DFT results

formula & system & method & remark & core-level F 1s binding energy (from the vacuum level of the adsorbate-free surface, calibrated to one measured line) [eV] \\
\hline
hydroxylated monoclinic HfO2(-111), with 2.3 terminal OH, 2.3 bridging OH and 2.3 H2O per nm² & F atom (bonded to Mo, and to Hf of the surface; accepting an H bond from O; F-Mo 2.12 Å, F-surface Hf 2.16 Å; one of 2 alike) of intact adsorbed MoF6, coverage 0.76 per nm² & PBEsol ΔSCF on r2SCAN+rVV10 geometries & its lab check passed, but had no case like this; a bond of the surface opens & 689.55 \\